Simulation summary

Mg2Rh5GeB2 (P4/mbm) by r2SCAN => D(E_F) 0.19 per eV per atom
SrCuInP2 (C2/m, monoclinic) by r2SCAN => calculated band gap 0.5 eV
EuBe2(BO3)2 (Fddd, orthorhombic) by r2SCAN => B–O nearest-neighbor distance 1.37 angstrom, Be–O nearest-neighbor distance 1.60 angstrom, Eu–O nearest-neighbor distance 2.70 angstrom
YPd2GaSi (P4/nmm, tetragonal) by r2SCAN => plasma frequency ω_p 5.05 eV, RMS Fermi velocity 5.87 ×10⁵ m/s, figure of merit ρ_0λ 11.9 ×10⁻¹⁶ Ω m², min. plasma freq. 3.91 eV, largest principal plasma frequency 5.53 eV, ρ × λ (best axis) 9.77 ×10⁻¹⁶ Ω m²
CaAu2Ga2 (I4/mmm, tetragonal) by r2SCAN => L* 89, CIELAB red-green coordinate a* -2, CIE b* 8, chroma C* 8
TaNbCu2Al2 (Amm2, orthorhombic) by r2SCAN => mean Bader charge on tantalum atoms 0.42 e, mean Bader charge on niobium atoms 0.66 e, mean Bader charge on copper atoms -1.20 e, mean Bader charge on aluminum atoms 0.74 e
MnSb4O6Cl2 (P212121, orthorhombic) by r2SCAN+U shifted to the HSE06 gap => n(0) 2.10, high-frequency relative permittivity 4.40, refractive index at 589 nm 2.18, birefringence Δn at long wavelengths 0.055, birefringence at a wavelength of 589 nm 0.064, Abbe number V_d 19
Ba2PdP2 (C2/m) by r2SCAN+rVV10 => resistivity × MFP, worst axis 140 ×10⁻¹⁶ Ω m²
BaSr6Mg (Amm2, orthorhombic) by r2SCAN => resistivity × MFP, worst axis 96.5 ×10⁻¹⁶ Ω m², spin polarisation of the current 13 %
Ti2RuPd (P4/mmm, tetragonal) by r2SCAN => D(E_F) 0.98 per eV per atom
SrCa5Br12 (C2/m, monoclinic) by r2SCAN+rVV10 => m_h* (⊥ ab plane) 0.59 m_0, effective hole mass parallel to a 2.3 m_0, hole effective mass along the b axis 2.3 m_0
MgTiPt14 (P4/mmm) by r2SCAN => mean atoms-in-molecules (AIM) basin volume for Mg 4.8 Å3, mean atoms-in-molecules (AIM) basin volume for Ti 8.6 Å3, mean atoms-in-molecules (AIM) basin volume for Pt 16.4 Å3
LaHfSn (P4/nmm, tetragonal) by r2SCAN => cell volume per atom 29 Å³ per atom
polarite (Pd2PbBi) by r2SCAN => mean atoms-in-molecules (AIM) basin volume for Pd 19.0 Å3, mean atoms-in-molecules (AIM) basin volume for Pb 22.6 Å3, mean atoms-in-molecules (AIM) basin volume for Bi 24.0 Å3
Fr2Se3 (Cmc21) by HSE06 => calculated band gap 1.6 eV
Cd3TeS2 (Fdd2, orthorhombic) by r2SCAN+rVV10 => splitting of the top two valence bands 0.00 eV